Computed values

| Formula | Case | Functional | Remark | Result |
|---|---|---|---|---|
| a-Ga-Zn-O (cation ratio Ga:Zn = 5:1) | Ga atom (bonded to 4 O; 2.47 Å from the defect) at an O vacancy holding one H (charge +1; as H on metal; the missing O was bonded to 3 Ga; nearest metals Ga at 1.7 Å, Ga at 2.3 Å, Ga at 2.5 Å, Ga at 2.9 Å and Ga at 3.3 Å) | HSE06 on r2SCAN geometries | such values missed their lab check; a learned potential made the glass | ⁷¹Ga quadrupole coupling C_Q (eQV_zz/h) 21.5 MHz |
| amorphous Ga-Zn oxide (Ga:Zn = 1:1) | Ga atom (bonded to 5 O; to 4 O without the defect; 3.82 Å from the defect) at interstitial H (charge -1; as a hydroxyl; nearest metals Zn at 2.6 Å, Ga at 2.6 Å, Zn at 2.7 Å, Zn at 2.8 Å and Ga at 2.9 Å) | LAK on r2SCAN geometries | such values missed their lab check; a learned potential made the glass; metals trap two of the electrons | ⁷¹Ga quadrupole coupling C_Q (eQV_zz/h) 16.6 MHz |
| a-In-Ga-O (cation ratio In:Ga = 1:5) | Ga atom (with a share of the trapped electrons; neighbours O at 1.91, 1.92 and 1.96 Å; nearest metal Ga at 2.48 Å; 1.51 Å from the defect) at an O vacancy (charge 0; the missing O was bonded to 3 Ga; nearest metals Ga at 1.5 Å, Ga at 1.5 Å, Ga at 3.4 Å, Ga at 3.7 Å and Ga at 3.7 Å) | HSE06 on r2SCAN geometries | such values missed their lab check; a learned potential made the glass; includes a lasting rearrangement of the glass | ⁷¹Ga quadrupole coupling C_Q (eQV_zz/h) -30.1 MHz; quadrupolar asymmetry 0.38 |
| amorphous In-Ga-Zn oxide (In:Ga:Zn = 1:2:1) | Ga atom (bonded to 4 O; 3.06 Å from the defect) at interstitial H (charge -1; as a hydroxyl; nearest metals Zn at 2.5 Å, Ga at 2.5 Å, Ga at 2.6 Å, Zn at 2.9 Å and Ga at 3.1 Å) | r2SCAN meta-GGA | such values missed their lab check; a learned potential made the glass; it may ionize in a larger cell; metals trap two of the electrons, and in HSE06 such forms are almost never as stable as charge +1; includes a lasting rearrangement of the glass | ⁷¹Ga quadrupole coupling C_Q (eQV_zz/h) -8.0 MHz; quadrupolar asymmetry 0.49 |
| Ga2O3 in the amorphous phase | Ga atom (bonded to 4 O; to 5 O without the defect; 2.31 Å from the defect) at an O vacancy (charge 0; the missing O was bonded to 3 Ga; nearest metals Ga at 1.4 Å, Ga at 1.7 Å, Ga at 2.3 Å, Ga at 3.3 Å and Ga at 3.4 Å) | HSE06 on r2SCAN geometries | such values missed their lab check; a learned potential made the glass; includes a lasting rearrangement of the glass | ⁷¹Ga quadrupole coupling C_Q (eQV_zz/h) 33.8 MHz |
| a-Ga-Zn-O (cation ratio Ga:Zn = 2:1) | Ga atom (bonded to 4 O; 3.69 Å from the defect) at an O vacancy holding two H (charge 0; as two H on metals; the missing O was bonded to 2 Ga and 1 Zn; nearest metals Ga at 1.7 Å, Ga at 1.9 Å, Zn at 2.0 Å, Zn at 3.0 Å and Ga at 3.1 Å) | r2SCAN meta-GGA | such values missed their lab check; a learned potential made the glass | ⁷¹Ga quadrupole coupling C_Q (eQV_zz/h) -23.6 MHz; quadrupolar asymmetry 0.13 |
| amorphous multicomponent oxide with In, Ga and Zn cations in a mole ratio of 2:3:1 | Ga atom (bonded to 5 O; 3.58 Å from the defect) at interstitial H (charge -1; as H on metal; nearest metals Zn at 1.6 Å, Zn at 1.8 Å, In at 2.6 Å, Ga at 3.1 Å and Ga at 3.4 Å) | LAK on r2SCAN geometries | such values missed their lab check; a learned potential made the glass; usually not the lowest form at this charge; includes a lasting rearrangement of the glass | ⁷¹Ga quadrupole coupling C_Q (eQV_zz/h) 16.0 MHz |
| amorphous InGaZnO4 of low density (5.53 g/cm³) | Ga atom (bonded to 4 O; 3.97 Å from the defect) at interstitial H (charge +1; as a hydroxyl; nearest metals In at 2.5 Å, In at 2.6 Å, Ga at 2.9 Å, In at 3.2 Å and In at 3.5 Å) | HSE06 on r2SCAN geometries | such values missed their lab check; a learned potential made the glass | ⁷¹Ga quadrupole coupling C_Q (eQV_zz/h) 15.4 MHz |
| a-In-Ga-O (cation ratio In:Ga = 1:2) | Ga atom (with a share of the trapped electrons; neighbours O at 1.85, 1.92 and 2.00 Å; nearest metal Ga at 2.46 Å; 3.93 Å from the defect) at interstitial H (charge -1; as a hydroxyl; nearest metals In at 2.5 Å, In at 2.5 Å, Ga at 2.5 Å, Ga at 2.6 Å and In at 2.6 Å) | r2SCAN meta-GGA | such values missed their lab check; a learned potential made the glass; metals trap two of the electrons, and in HSE06 such forms are almost never as stable as charge +1; the sign means little, as η is near 1 | ⁷¹Ga quadrupole coupling C_Q (eQV_zz/h) -29.4 MHz; quadrupolar asymmetry 0.91 |
| amorphous In-Ga oxide (In:Ga = 2:1) | Ga atom (bonded to 5 O at 1.87 to 2.04 Å), defect-free, quenched sample 4 | r2SCAN meta-GGA | such values missed their lab check; a learned potential made the glass | ⁷¹Ga quadrupole coupling C_Q (eQV_zz/h) 14.6 MHz; quadrupolar asymmetry 0.69 |
| amorphous multicomponent oxide with In, Ga and Zn cations in a mole ratio of 1:4:1 | Ga atom (bonded to 4 O at 1.84 to 1.89 Å) (the lower in coupling of 2 such), quenched sample no. 3, free of defects | r2SCAN meta-GGA | such values missed their lab check; a learned potential made the glass | ⁷¹Ga quadrupole coupling C_Q (eQV_zz/h) 10.1 MHz; quadrupolar asymmetry 0.09 |
| amorphous In-Ga-Zn oxide (In:Ga:Zn = 1:3:6) | Ga atom (bonded to 4 O; 3.38 Å from the defect) at interstitial H (charge -1; as H on metal; nearest metals Zn at 1.6 Å, In at 2.2 Å, Zn at 2.6 Å, Ga at 2.7 Å and Ga at 3.1 Å) | LAK on r2SCAN geometries | such values missed their lab check; a learned potential made the glass; usually not the lowest form at this charge; includes a lasting rearrangement of the glass; the sign means little, as η is near 1 | ⁷¹Ga quadrupole coupling C_Q (eQV_zz/h) -14.2 MHz |